First-principles data

[RPA@r2SCAN] wurtzite HgTe (remark: doubtful: it includes the strain energy of another functional's geometry): energy of formation = -0.1 eV/atom; vs experimental value: HgTe (F-43m): formation enthalpy = -33.89 kJ/mol, or -0.1756 eV/atom
[HSE06] CdAs2 [I4122], biaxial ε∥ = +2%, (110) plane: calculated smallest direct gap = 1.433 eV, median energy of the optical transitions = 3.775 eV, energy relative to the unstrained cell = 5.813 meV/atom, mean in-plane stress, positive in tension = 1.905 GPa
[DD-r2SCANH] C8H10ClNO [P-1]: calculated smallest direct gap = 5.497 eV
[CHGNet 0.3.0 (machine-learned potential)] Ge3Si [P21/m], biaxial ε∥ = +2%, (001) plane: volume = 23 Å³/atom